Simulation summary

| crystal | method | TS N···H distance (bond cleavage) [Å] | abs(ν_imag) at the TS, rigid slab [1/cm] | net atomic Bader charges summed over the adsorbate in the transition state [e] | zero-point energy correction to the forward activation energy [eV] |
|---|---|---|---|---|---|
| *NHNH → *NHN + *H over Rh(100) | rev-vdW-DF2 | 1.49 | 1098 | -0.51 | -0.19 |